{"compound": "NbMoSSe₃", "space_group": "P3m1", "system": "I(Se) defect (site 1 of 3), 1 in 12", "method": "PBE+D3(BJ)", "density of states within about 0.4 eV of the Fermi energy [states/eV per atom]": 0.353}
{"compound": "Sc2CuS3Se", "space_group": "P-6m2", "system": "Sb substituting for Se, 1 in 4", "method": "PBE+D3(BJ)", "energy of substitution [eV]": 2.70}
{"compound": "monoclinic hafnia", "system": "Hᵢ× defect, 24-atom cell, O-rich", "method": "RPBE", "remark": "doubtful: it includes the strain energy of another functional's geometry", "E_form [eV]": 2.83}
{"compound": "(112̄0)-oriented ordered Hg₀.₂₅Zn₀.₇₅S surface", "space_group": "P3m1", "system": "7.7 Å film", "method": "HSE06@PBE", "computed minimum direct band gap [eV]": 2.918}
{"compound": "ordered Sc₀.₂₅Ga₀.₂₅Al₀.₅N", "space_group": "Pm", "method": "DFT-r2SCAN", "lattice parameter along the a axis [Å]": 5.151, "b [Å]": 3.220, "unit-cell edge length c [Å]": 5.597, "density ρ [g/cm3]": 4.019, "avg. NN distance r_NN [Å]": 1.916, "cell angle beta (conventional cell) [°]": 90.18}
{"compound": "GeNiSi", "space_group": "F-43m", "method": "DFT-PBEsol", "density of states within about 0.2 eV of the Fermi energy [states/eV per atom]": 0.327, "avg. Fermi velocity v_F [10⁵ m/s]": 7.633}
{"compound": "ordered MgSn₀.₅Si₀.₅N₂", "space_group": "I4̄", "method": "PBE+D3", "orientationally averaged effective hole mass (harmonic average) [mₑ]": 1.078}
{"compound": "Nb4V2C3", "space_group": "C2/m", "system": "(110) surface, 9.0 Å film", "method": "DFT-r2SCAN", "computed E_gap [eV]": 0.00}
{"compound": "ordered W₀.₇₅Mo₀.₂₅Si₂", "space_group": "C2/m", "system": "Ga(Si) defect (site 1 of 3), 1 in 24", "method": "DFT-r2SCAN", "density of states within about 0.4 eV of the Fermi energy [states/eV per atom]": 0.136}
{"compound": "Sb₄As₂PNF₂", "space_group": "Cm", "method": "DFT-r2SCAN", "remark": "doubtful: it includes the strain energy of another functional's geometry", "energy of mixing ΔE_mix (reference states: Sb₂AsPF and Sb₂AsNF, both in space group C2/m) [meV/atom]": 30.79}
{"compound": "indium bismuthide (InBi)", "space_group": "F4̄3m", "system": "(110) surface plane, 9.5 Å film", "method": "DFT-PBEsol", "surface energy σ [J/m^2]": 0.33}
{"compound": "(101̄0)-oriented hexagonal palladium silicide surface", "system": "22.4 Å film", "method": "revPBE", "computed E_gap [eV]": 0.00, "lab value": "bulk Pd2Si (P-62m): band gap 0 eV (a metal, no gap)"}
{"compound": "barium hafnium sulfide (BaHfS₃)", "space_group": "P3m1", "system": "(112̄0) surface plane, 8.9 Å film", "method": "DFT-PBEsol", "EA [eV]": 2.55}
{"compound": "NbWSe4", "space_group": "P-6m2", "system": "Sb substituting for Se (next to 3 Nb), 1 in 16", "method": "PBE+D3(BJ)", "density of states within about 0.4 eV of the Fermi energy [states/eV per atom]": 0.382}
{"compound": "Tl₃NbSe₄", "space_group": "I4̄3m", "method": "MACE-MPA-0 (machine-learned potential)", "V/N [Å³/atom]": 31.0}
{"compound": "zinc-blende GaP", "space_group": "F-43m", "system": "neutral H interstitial, 32-atom cell", "method": "DFT-PBEsol", "remark": "doubtful: the moment doesn't fit the electron count, so bands are partly filled on this k-mesh", "total spin moment m_s of the cell [Bohr magnetons]": 0.850, "largest atomic spin magnetic moment [Bohr magnetons]": 0.033}
{"compound": "CoNi₂Sn₂S₂", "space_group": "C2/m", "method": "DFT-PBE", "density of states within about 0.4 eV of the Fermi energy [states/eV per atom]": 0.577, "spin polarization near E_F [%]": -12.14, "largest atomic spin magnetic moment [Bohr magnetons]": 0.554}
{"compound": "Au₂Tl₃Ga", "space_group": "Fmm2", "method": "PET-OMAD-S (machine-learned potential)", "isotropic shear modulus μ (Hill approximation) [GPa]": 7.22, "polycrystalline Young's modulus (Hill) [GPa]": 20.63, "maximum zone-centre phonon frequency ω_max of the modelled cell [cm^-1]": 139.1, "Poisson's ratio (Hill)": 0.429, "longitudinal sound speed in the polycrystalline material [km/s]": 2.104, "aggregate shear-wave velocity V_S [km/s]": 0.741}
{"compound": "In₆PAs₅", "space_group": "Cm", "system": "In(As)× defect (site 4 of 5), 36-atom cell", "method": "DFT-r2SCAN", "mean radial shift ⟨Δr⟩ of the defect's first neighbours (negative if inward) [Å]": 0.111, "maximum host-atom displacement [Å]": 0.137}
{"compound": "LaLuF₆", "space_group": "P2/m", "system": "Hf(La) defect, 1 in 4", "method": "r²SCAN+rVV10", "remark": "doubtful: it includes the strain energy of another functional's geometry", "energy of substitution [eV]": 3.54}
{"compound": "WHfS₂Se₂", "space_group": "P3m1", "system": "V(Se)× defect (next to 3 Hf), 24-atom cell, from the pure elements", "method": "LAK", "remark": "doubtful: it includes the strain energy of another functional's geometry", "E_form [eV]": 1.79}
{"compound": "AgCuIn₄", "space_group": "I422", "system": "Ni(Ag) defect, 1 in 4", "method": "DFT-r2SCAN", "density of states within about 0.4 eV of the Fermi energy [states/eV per atom]": 0.386}
{"compound": "MnNiTi₂O₆", "space_group": "R3", "system": "Ga(Ti) defect (site 1 of 2), 1 in 8", "method": "DFT-PBEsol", "remark": "not the ground state", "total spin moment m_s of the cell [Bohr magnetons]": 26.92, "largest atomic spin magnetic moment [Bohr magnetons]": 4.186}
{"compound": "Si₄Ge₃C", "space_group": "P4̄3m", "method": "GFN1-xTB (tight binding)", "V/N [Å³/atom]": 19.5}